{"compound": "thortveitite-type indium pyrosilicate", "system": "Ru_In, on 1 of 6 sublattice sites", "method": "DFT-HSE06", "lattice parameter along the a axis [Å]": 6.582, "unit cell dimension b [Å]": 8.614, "c [Å]": 4.682, "mean dopant-site bond length (CN = 6) [Å]": 2.069, "volumetric strain based on volume per atom [%]": -1.625}